Calculated properties

Formula  Space group  System  Functional  Remark  Result
Ta4SnC2As  P-6m2  -  DFT-PBEsol  -  average volume per atom 14.7 Å³ per atom
AgAuIn2Te4  I-4, No. 82  -  DFT-HSE06  doubtful: it includes the strain energy of another functional's geometry  ΔE_f -0.37 eV per atom
ordered Mg0.25Cd0.5Hg0.25S  I-42m, No. 121  -  DFT-HSE06  -  ΔE_f -0.81 eV per atom
V3Mo4  I4/mmm, No. 139  -  PET-OMAD-S (machine-learned potential)  -  bulk modulus K 222 GPa
In7P3As3Sb  Imm2  +2.25% shear strain between [100] and [001]  DFT-r2SCAN  -  calculated lowest direct bandgap 0.189 eV
Pb3Au2Zn2P4  P-3m1, No. 164  +3.6% shear strain between [11-20] and [0001]  WC  -  calculated band gap E_g 0.00 eV
CsMg3CdP3  Pmm2, No. 25  -  mBEEF  -  average volume per atom 25.6 Å³ per atom
Hf6PtSn  P-3, No. 147  -  DFT-PBEsol  -  ΔE_f -0.45 eV per atom
GaTlBi2  Ama2, No. 40  -  PET-OMAD-S (machine-learned potential)  -  ΔE_f 0.16 eV per atom
Na2LiGaF6  Fm-3m, No. 225  -  DFT-PBEsol  -  bulk modulus K 58 GPa
C18H12N4  P-1, No. 2  -  r2SCAN+D3(BJ)  doubtful  hole effective mass (harmonic mean over directions) 0.781 mₑ
Sr2IrO4  P4/mmm, No. 123  -  DFT-r2SCAN  doubtful  hole effective mass (harmonic mean over directions) 0.674 mₑ
PtAg3Ga4  R3, No. 146  -  SevenNet-l3i5 (machine-learned potential)  -  ΔE_f -0.17 eV per atom
ordered BeZnS0.5Te1.5  Pmm2, No. 25  at 2 GPa  mBJ  -  m_e* 0.46 mₑ
Ga2AlN2P  P3m1, No. 156  at 5 GPa  DFT-PBEsol  -  density of states within about 0.2 eV of the Fermi energy 0.105 states/eV per atom
HgCd5S4Te2  P3m1, No. 156  -  DFT-HSE06  -  average volume per atom 28.6 Å³ per atom